DFT results

DD-RSH-CAM predicts that interstitial Ni in Si2CN4 (Aea2) (remark: this charge state isn't settled) has a distance from the Ni atom to its nearest neighbour, N (charge +4) of 2.09 Å, a distance from the Ni atom to its nearest neighbour, N (charge +2) of 2.10 Å, a distance from the Ni atom to its nearest neighbour, N (charge +1) of 2.15 Å, a distance from the Ni atom to its nearest neighbour, C (charge -1) of 1.83 Å and a distance from the Ni atom to its nearest neighbour, N (charge -3) of 1.92 Å.